Formula  System  Functional  Remark  Result
α-cristobalite SiO₂(101) surface with a single-silanol density of 4.9 nm⁻²  reaction O-H* + Ir(MeCp)(chd) → O-Ir(chd)* + MeCpH (first ligand exchange; chd = 1,3-cyclohexadiene), lateral cell area of 1.63 nm²  transition-state theory on HSE06-D3(BJ)//r2SCAN+rVV10  r2SCAN+rVV10 missed its lab check on barriers; the products lie above the transition state  log10 of the rate coefficient in s⁻¹ for crossing the barrier out of the adsorbed state at 100 °C -10.3; log10 of the rate coefficient in s⁻¹ for crossing the barrier out of the adsorbed state at 200 °C -5.6; log10 of the rate coefficient in s⁻¹ for crossing the barrier out of the adsorbed state at 300 °C -2.5; log10 of the rate coefficient in s⁻¹ for crossing the barrier out of the adsorbed state at 400 °C -0.3
H-covered Si(001)-2×1 with rebonded SB steps  reaction Si3H8(g) + H* → SiH3* + Si2H6(g) (exchange with a surface group; the molecule's Si atom gives one of its own H atoms to the leaving group, and takes the surface's) at a surface Si atom that is rebonded to a step, 4.73 nm² cell  transition-state theory on rev-vdW-DF2//r2SCAN+rVV10  not checked against measurements; a lower path may exist  log10 of the rate coefficient in s⁻¹ for crossing the barrier out of the adsorbed state at 800 °C 4.5; log10 of the rate coefficient in s⁻¹ for crossing the barrier out of the adsorbed state at 1000 °C 5.8
OH/H-terminated Ge(100)-(2×1), one of each per dimer, with all OH groups on the same side of the dimer row  reaction O-H* + GaMe3 → O-GaMe2* + CH4 (first ligand exchange), lateral cell area of 1.28 nm²  transition-state theory on r2SCAN+rVV10  this method missed its lab check on barriers  log10 of the rate coefficient in s⁻¹ for crossing the barrier out of the adsorbed state at 400 °C 6.1
otherwise H-covered Si(001)-2×1, with one C atom as the first atom's partner in its dimer  reaction Cl* + H* → HCl(g) (recombinative desorption) at neighbouring atoms of two dimers in one row (Si-Cl and Si-H), 2.36 nm² cell  transition-state theory on HSE06-D3(BJ)//r2SCAN+rVV10  r2SCAN+rVV10 missed its lab check on barriers; a state with two lone dangling bonds may have a lower, spin-polarized form; the saddle may be that of another motion  log₁₀ of the first-order rate constant for barrier crossing at 400 °C, in s⁻¹ -8.9; log₁₀ of the first-order rate constant for barrier crossing at 600 °C, in s⁻¹ -3.4; log₁₀ of the first-order rate constant for barrier crossing at 800 °C, in s⁻¹ 0.1; log₁₀ of the first-order rate constant for barrier crossing at 1000 °C, in s⁻¹ 2.4
Ru(0001) clean surface  reaction WF4* → WF3* + F* (further dissociation; following WF6 → WF5* + F* and then WF5* → WF4* + F*; the grafted W is bonded to three Ru of the surface), lateral cell area of 1.01 nm²  transition-state theory on r2SCAN+rVV10  not checked against measurements  log₁₀ of the first-order rate constant for barrier crossing at 100 °C, in s⁻¹ -1.2; log₁₀ of the first-order rate constant for barrier crossing at 200 °C, in s⁻¹ 1.9; log₁₀ of the first-order rate constant for barrier crossing at 300 °C, in s⁻¹ 3.8; log₁₀ of the first-order rate constant for barrier crossing at 400 °C, in s⁻¹ 5.2
2×2 Ga adatom structure of clean GaN(0001̄)  reaction GaCl3(g) → GaCl2* + Cl* (dissociative adsorption; GaCl2 goes to the N rest atom and Cl to the Ga adatom) at an adatom and the nearest rest atom (bare Ga and bare N), lateral cell area of 1.05 nm²  transition-state theory on r2SCAN+rVV10  this method missed its lab check on barriers  log10 of the rate coefficient in s⁻¹ for crossing the barrier out of the adsorbed state at 700 °C 10.8; log10 of the rate coefficient in s⁻¹ for crossing the barrier out of the adsorbed state at 900 °C 11.2; log10 of the rate coefficient in s⁻¹ for crossing the barrier out of the adsorbed state at 1100 °C 11.5
Si(111)-H surface  reaction H* + H* → H2(g) (recombinative desorption) at two neighbouring top atoms (Ge-H and Ge-H), lateral cell area of 1.15 nm²  transition-state theory on RPBE//r2SCAN+rVV10  r2SCAN+rVV10 missed its lab check on barriers  log₁₀ of the first-order rate constant for barrier crossing at 400 °C, in s⁻¹ 1.9; log₁₀ of the first-order rate constant for barrier crossing at 600 °C, in s⁻¹ 4.7; log₁₀ of the first-order rate constant for barrier crossing at 800 °C, in s⁻¹ 6.4; log₁₀ of the first-order rate constant for barrier crossing at 1000 °C, in s⁻¹ 7.7
hydroxylated β-Ga₂O₃(010) with a terminal-OH coverage of 5.8 per nm² and a bridging-OH coverage of 5.8 per nm²  reaction O-H* + O-GaMe2* → (O)2GaMe* + CH4 (later ligand exchange; following O-H* + GaMe3 → O-GaMe2* + CH4; the grafted Ga is bonded to one O and one OH of the surface), lateral cell area of 1.37 nm²  transition-state theory on RPBE//r2SCAN+rVV10  r2SCAN+rVV10 missed its lab check on barriers  log₁₀ of the first-order rate constant for barrier crossing at 100 °C, in s⁻¹ 6.3; log₁₀ of the first-order rate constant for barrier crossing at 200 °C, in s⁻¹ 7.8; log₁₀ of the first-order rate constant for barrier crossing at 300 °C, in s⁻¹ 8.8; log₁₀ of the first-order rate constant for barrier crossing at 400 °C, in s⁻¹ 9.6
NH₂/NH-terminated β-Si₃N₄(0001) (6.0 NH₂ nm⁻², 6.0 NH nm⁻²)  reaction N-H* + GaEt3 → N-GaEt2* + C2H6 (first ligand exchange), lateral cell area of 1.50 nm²  transition-state theory on rev-vdW-DF2//r2SCAN+rVV10  r2SCAN+rVV10 missed its lab check on barriers  log10 of the rate coefficient in s⁻¹ for crossing the barrier out of the adsorbed state at 100 °C -3.3; log10 of the rate coefficient in s⁻¹ for crossing the barrier out of the adsorbed state at 200 °C 0.1; log10 of the rate coefficient in s⁻¹ for crossing the barrier out of the adsorbed state at 300 °C 2.3; log10 of the rate coefficient in s⁻¹ for crossing the barrier out of the adsorbed state at 400 °C 3.8
Al(111) clean surface  reaction HfCl4 → HfCl3* + Cl* (dissociative adsorption), lateral cell area of 1.10 nm²  transition-state theory on rev-vdW-DF2//r2SCAN+rVV10  r2SCAN+rVV10 missed its lab check on barriers  log10 of the rate coefficient in s⁻¹ for crossing the barrier out of the adsorbed state at 100 °C 8.7; log10 of the rate coefficient in s⁻¹ for crossing the barrier out of the adsorbed state at 200 °C 9.6; log10 of the rate coefficient in s⁻¹ for crossing the barrier out of the adsorbed state at 300 °C 10.2; log10 of the rate coefficient in s⁻¹ for crossing the barrier out of the adsorbed state at 400 °C 10.6
clean GaSb(110) surface  reaction In (adatom) + Ga (top layer) → In (top layer) + Ga (adatom) (an adatom's exchange into the top layer), lateral cell area of 1.58 nm²  transition-state theory on HSE06-D3(BJ)//r2SCAN+rVV10  not checked against measurements  log₁₀ of the first-order rate constant for barrier crossing at 400 °C, in s⁻¹ 4.6; log₁₀ of the first-order rate constant for barrier crossing at 550 °C, in s⁻¹ 6.1; log₁₀ of the first-order rate constant for barrier crossing at 700 °C, in s⁻¹ 7.1
H-passivated AlN(0001), except at the reaction site  reaction GaCH3(g) + NH2* → NH(GaH(CH3))* (insertion in a surface bond) at a surface Al atom, θ(H) = 3/4, H adsorbed on a neighbouring Al atom, in-plane cell area 1.00 nm²  transition-state theory on rev-vdW-DF2//r2SCAN+rVV10  not checked against measurements; a higher saddle may lie on the way; an electron probably moves on adsorption; the surface has already gained unpaired spins; the surface rearranged as it relaxed  log10 of the rate coefficient in s⁻¹ for crossing the barrier out of the adsorbed state at 1100 °C 10.4; log10 of the rate coefficient in s⁻¹ for crossing the barrier out of the adsorbed state at 1350 °C 10.8; log10 of the rate coefficient in s⁻¹ for crossing the barrier out of the adsorbed state at 1600 °C 11.2
clean strained Si(001)-(2×1), ε∥ = −1.5%  reaction In (adatom) + Si (top layer) → In (top layer) + Si (adatom) (an adatom's exchange into the top layer), lateral cell area of 2.29 nm²  transition-state theory on HSE06-D3(BJ)//r2SCAN+rVV10  not checked against measurements  log₁₀ of the first-order rate constant for barrier crossing at 400 °C, in s⁻¹ -2.3; log₁₀ of the first-order rate constant for barrier crossing at 600 °C, in s⁻¹ 1.1; log₁₀ of the first-order rate constant for barrier crossing at 800 °C, in s⁻¹ 3.2; log₁₀ of the first-order rate constant for barrier crossing at 1000 °C, in s⁻¹ 4.7
amorphous HfO₂ with a surface OH concentration of 6.7 per nm²  reaction O-H* + ZrCl4 → O-ZrCl3* + HCl (first ligand exchange), lateral cell area of 1.19 nm²  transition-state theory on ωB97M-V//r2SCAN+rVV10  r2SCAN+rVV10 missed its lab check on barriers; one patch of a glass that a learned potential made; the saddle may be that of another motion  log10 of the rate coefficient in s⁻¹ for crossing the barrier out of the adsorbed state at 100 °C -4.0; log10 of the rate coefficient in s⁻¹ for crossing the barrier out of the adsorbed state at 200 °C -0.2; log10 of the rate coefficient in s⁻¹ for crossing the barrier out of the adsorbed state at 300 °C 2.2; log10 of the rate coefficient in s⁻¹ for crossing the barrier out of the adsorbed state at 400 °C 4.0
amorphous InGaZnO₄ (6.9 OH/nm²)  etch step HF(g) → F (on 1 Ga) + H (on 1 O) (HF splitting its H-F bond, starting over Ga and O), A = 1.16 nm² per surface cell  transition-state theory on r2SCAN+rVV10  not checked against measurements; one patch of a glass that a learned potential made; the surface is metastable, as it has a lower form  log10 of the unimolecular rate constant in s⁻¹ at 25 °C, adsorbed state to transition state 8.9; log10 of the unimolecular rate constant in s⁻¹ at 250 °C, adsorbed state to transition state 10.5; log10 of the unimolecular rate constant in s⁻¹ at 600 °C, adsorbed state to transition state 11.4
hydrogen-passivated silicon (001) 2×1 surface with one buried P atom just under the reaction site  reaction PH3(g) + H* → PH2* + H2(g) (exchange with a surface group; the two bonds swap partners) at a surface Si atom, lateral cell area of 2.36 nm²  transition-state theory on HSE06-D3(BJ)//r2SCAN+rVV10  not checked against measurements; its electronic state is in doubt  log10 of the rate coefficient in s⁻¹ for crossing the barrier out of the adsorbed state at 800 °C 3.4
fully strained Si₀.₇₅Ge₀.₂₅(001)-(2×1) on the Si lattice, H-covered, in-plane strain −1.0%  reaction Si2H6(g) + H* → SiH3* + SiH4(g) (exchange with a surface group; the molecule's Si atom gives one of its own H atoms to the leaving group, and takes the surface's) at a surface Si atom, lateral cell area of 2.36 nm²  transition-state theory on HSE06-D3(BJ)//r2SCAN+rVV10  not checked against measurements; one random arrangement of the alloy  log10 of the rate coefficient in s⁻¹ for crossing the barrier out of the adsorbed state at 800 °C 3.8; log10 of the rate coefficient in s⁻¹ for crossing the barrier out of the adsorbed state at 1000 °C 5.2
Rh(111) clean surface  reaction MoCl5 → MoCl4* + Cl* (dissociative adsorption), lateral cell area of 0.99 nm²  transition-state theory on r2SCAN+rVV10  this method missed its lab check on barriers; r2SCAN+rVV10's magnetism here may be an artefact  log10 of the rate coefficient in s⁻¹ for crossing the barrier out of the adsorbed state at 100 °C 10.6; log10 of the rate coefficient in s⁻¹ for crossing the barrier out of the adsorbed state at 200 °C 11.1; log10 of the rate coefficient in s⁻¹ for crossing the barrier out of the adsorbed state at 300 °C 11.4; log10 of the rate coefficient in s⁻¹ for crossing the barrier out of the adsorbed state at 400 °C 11.6
clean Si0.5Ge0.5(001)-2×1, strained to the lattice of Si (−2.0%)  reaction C (adatom) + Si (top layer) → C (top layer) + Si (adatom) (an adatom's exchange into the top layer), 2.36 nm² cell  transition-state theory on HSE06-D3(BJ)//r2SCAN+rVV10  not checked against measurements; one random arrangement of the alloy  log₁₀ of the first-order rate constant for barrier crossing at 400 °C, in s⁻¹ 5.7; log₁₀ of the first-order rate constant for barrier crossing at 600 °C, in s⁻¹ 7.4; log₁₀ of the first-order rate constant for barrier crossing at 800 °C, in s⁻¹ 8.5; log₁₀ of the first-order rate constant for barrier crossing at 1000 °C, in s⁻¹ 9.2
surface-fluorinated monoclinic ZrO₂(1̄11) (F coverage: 18.0 atoms/nm²)  ligand transfer F* + Ga(NMe2)3 → NMe2* + GaF(NMe2)2, which hands NMe2 to a top Zr atom (originally bonded to 5 F and 3 O), A = 1.33 nm² per surface cell  transition-state theory on r2SCAN+rVV10  this method missed its lab check on barriers; a higher saddle may lie on the way; a lower path may exist; the products lie above the transition state; the starting site has a lower form; the surface is metastable, as it has a lower form  log10 of the unimolecular rate constant in s⁻¹ at 150 °C, adsorbed state to transition state 5.9; log10 of the unimolecular rate constant in s⁻¹ at 250 °C, adsorbed state to transition state 7.3; log10 of the unimolecular rate constant in s⁻¹ at 350 °C, adsorbed state to transition state 8.3
Mo(110) clean surface  reaction NMe2* → MeN=CH2* + H* (ligand's decomposition on a metal; following HNMe2 → NMe2* + H), lateral cell area of 1.12 nm²  transition-state theory on r2SCAN+rVV10  -  log₁₀ of the first-order rate constant for barrier crossing at 100 °C, in s⁻¹ 6.6; log₁₀ of the first-order rate constant for barrier crossing at 200 °C, in s⁻¹ 7.9; log₁₀ of the first-order rate constant for barrier crossing at 300 °C, in s⁻¹ 8.8; log₁₀ of the first-order rate constant for barrier crossing at 400 °C, in s⁻¹ 9.4
α-AlF₃(011̄2) carrying one AlF₃ adspecies  ligand transfer F* + AlCl2(CH3) → Cl* + AlFCl(CH3), which hands Cl to the added Al atom (originally bonded to 5 F), A = 1.92 nm² per surface cell  transition-state theory on RPBE//r2SCAN+rVV10  r2SCAN+rVV10 missed its lab check on barriers; a higher saddle may lie on the way; a lower path may exist; the barrier may be largely the molecule's release from another site  log10 of the unimolecular rate constant in s⁻¹ at 150 °C, adsorbed state to transition state -14.3; log10 of the unimolecular rate constant in s⁻¹ at 250 °C, adsorbed state to transition state -8.9; log10 of the unimolecular rate constant in s⁻¹ at 350 °C, adsorbed state to transition state -5.3
clean Si(001)-(2×1) with one Ga substituted at the closest like top-layer site that is not bonded to the reaction site  reaction SiH2Cl2(g) → SiHCl2* + H* (dissociative adsorption) at the two atoms of one dimer (bare Si and bare Si), lateral cell area of 2.36 nm²  transition-state theory on r2SCAN+rVV10  this method missed its lab check on barriers  log10 of the rate coefficient in s⁻¹ for crossing the barrier out of the adsorbed state at 800 °C 10.2; log10 of the rate coefficient in s⁻¹ for crossing the barrier out of the adsorbed state at 1000 °C 10.4